Calculated properties

Si3N4 on polar Al0.25Ga0.75N surfaces, N atom (bonded to 3 Ga at 1.86 to 1.88 Å; 4.0 Å from the defect's centre; 0.8 Å into the Al0.25Ga0.75N from the interface at the N face (000-1) of Al0.25Ga0.75N) at a Si dangling bond (backed by three N) (charge -1; 1.0 Å into the amorphous Si3N4 from the interface at the N face (000-1) of Al0.25Ga0.75N) in a stack by DFT-HSE06 (remark: one small model of the interface) → IAO partial charge on N in the ground state -0.92 e
pseudomorphic Al0.25Ga0.75N/GaN(0001), N atom (bonded to 1 Al at 1.89 Å and 3 Ga at 1.95 Å; 5.1 Å from the defect's centre; 4.2 Å into the Al0.25Ga0.75N from the interface at the N face (000-1) of GaN) at an N vacancy (charge 0; spin moment 1 μB; 0.9 Å into the GaN from the interface at the N face (000-1) of GaN) in a stack by DFT-HSE06 (remark: one small model of the interface; the alloy is an ordered stand-in) → IAO partial charge on N in the ground state -0.91 e
model 2 of the SiO2/Si3N4 interface, N atom (bonded to 3 Si at 1.62 to 1.75 Å; 1.6 Å from the defect's centre; 6.2 Å into the amorphous Si3N4 from the interface) at a Si dangling bond (backed by three N) (charge +1; 6.4 Å into the amorphous Si3N4 from the interface) in a stack by DFT-HSE06 (remark: one small model of the interface) → IAO partial charge on N in the ground state -1.11 e
amorphous Al2O3 on amorphous In3GaZn2O8, added N atom (bonded to 4 Al at 1.80 to 1.99 Å; 5.3 Å into the amorphous Al2O3 from the interface) at an O vacancy with added N (charge -1; 5.3 Å into the amorphous Al2O3 from the interface) in a stack by DFT-HSE06 (remark: one small model of the interface) → IAO partial charge on N in the ground state -1.16 e